Formula, System, Functional, Remark, Result
MoCl5 adsorbed on amorphous Al2O3 with 7.2 F per nm², "adsorbed as the whole molecule, 0.90 per square nanometre", RPBE-D3//r2SCAN+rVV10, "not checked against measurements; one small patch, and a learned potential made the glass; the surface is metastable, as it has a lower form; at best metastable, as a reacted form is lower in r2SCAN+rVV10", adsorption energy (negative if bound) -1.25 eV
α-cristobalite SiO2(101) with 4.9 single silanols per nm², "surface O atom (bonded to H and Si, and to Ga of the adsorbate; donating an H bond to O; 0.1 Å below the adsorbate-free surface's top heavy atom) beside the adsorbed product of the step O-GaEt2* + O3 → O-GaEt(OOOEt)* (earlier: GaEt3 binds at O-H and loses Et as C2H6), coverage 0.61 per nm²", r2SCAN on r2SCAN+rVV10 geometries, the product may have lower forms, "ground-state Bader charge of O -1.46 e; O Bader charge (core-hole state, incl. hole charge) -1.04 e"
clean Si0.5Ge0.5(001) (2 × 1), "band of the antisymmetric C-H stretch of CH3 bonded to Si (2 modes per cell) at the reacting site after the step SiH3CH3(g) → SiH2CH3* + H* (at the two atoms of one dimer (bare Si and bare Si)), A_cell = 2.5 nm²", rev-vdW-DF2, the product may have lower forms, mean length of the bonds involved in the stretch 1.102 Å
W(110)-(2×1) with 0.5 ML of O in threefold hollow sites, "O atom (in CH3O; bonded to C, and to 3 W of the surface) of the adsorbed product of the step MeOH → OMe* + H* (MeOH dissociates at a bond to H), adsorbed at an areal density of 0.88/nm²", r2SCAN on r2SCAN+rVV10 geometries, the product may have lower forms, "ground-state Bader charge of O -1.19 e; O Bader charge (core-hole state, incl. hole charge) -0.76 e; increase in the adsorbate's Bader electron population with the core hole (an overestimate of the charge transfer) 0.46"
gas-phase reaction SiBr3NH2 + NH3 → SiBr2(NH2)2 + HBr, -, ωB97M-V//ωB97X-D3(BJ), this method missed its lab check on activation energies, "enthalpy of activation at 298 K (singlet pathway, from separated reactants) 12.9 kJ mol⁻¹"
ZrCl3* on Al-terminated D0₂₃ (tI16) ZrAl3(110), -, rev-vdW-DF2, -, shortest bond between an Zr atom of the adsorbate and an Zr atom of the surface 2.96 Å; minimum adsorbate–surface Zr–Al distance 3.04 Å; minimum adsorbate–surface Cl–Al distance 2.42 Å; longest Zr–Cl bond in the adsorbed species 2.53 Å
V_O near the orthorhombic HfO2(100)/amorphous SiO2 interface, "5.0 Å into the amorphous SiO2 from interface 1, total charge 0, reaction: Si-Si + a free H atom → Si• + H-Si, or a bridge of H", HISS, "one path at one site in one model; an end point may not be fully relaxed; may include a change elsewhere in the stack; more than one step, with one saddle converged; the path dips below its end; not checked against measurements", energy of the transition state relative to the final state 1.32 eV
uncovered (110) face of tantalum, "Si atom (in ClSi; bonded to Cl, and to 4 Ta of the surface) of reacted SiCl4 (split into ClSi (on Ta) and 3 × Cl (on Ta)), adsorbed at an areal density of 0.81/nm²", r2SCAN ΔSCF on r2SCAN+rVV10 geometries, "its lab check passed, but had no case like this; other products may be lower", "EB(Si 2p3/2) (EF = 0, calibrated to one experimental line) 98.90 eV"
diamond cubic Si, "Au_Si–Te_Si pair, charge +1, spin 1, about C3v symmetry, nucleus: Te with 3 Si at 2.57 Å and 1 Au at 2.74 Å, part of the defect, 2.74 Å from the atom with the most spin", DD-PBE0 on HSE06 geometries, the ground state is unsure, ∫(ρ↑ − ρ↓) dV over the atom's Voronoi cell 0.015 electrons
"Ge(100)-(2×1), with one Cl on each dimer atom, after adsorbing 6.3 O per nm²", "removal of one surface atom as GeCl(g), 1.28 nm² cell", rev-vdW-DF2//r2SCAN+rVV10, "not checked against measurements; a rebuilt layer, which a real surface needn't reach; an upper bound", "E_removal (easiest site found, any ligands from the surface) 3.24 eV"
reaction Rh(EtCp)(CO)2* → Rh(CO)2* + (EtCp)* on Rh(111) precovered with 5.7 NH per nm², lateral cell area: 1.57 nm², harmonic transition-state theory on RPBE//rev-vdW-DF2, "DFT didn't follow the whole path; may be too fast, as any rise to the separated fragments isn't counted", "log10(k1/s⁻¹), forward step, T = 200 °C -8.1; log10(k1/s⁻¹), forward step, T = 300 °C -4.5; log10(k1/s⁻¹), forward step, T = 400 °C -2.0; common logarithm of the reaction probability per surface collision from the gas phase at 300 °C, layer blocking not included -22.8"
non-polar orthorhombic (Pbcn) ZrO2 with Sc on 3.12% of the cation sites and Cl on 1.56% of the anion sites, "stress-free, one quasi-random Zr31ScO63Cl cell", r2SCAN+rVV10, -, volume/cation 37.02 Å^3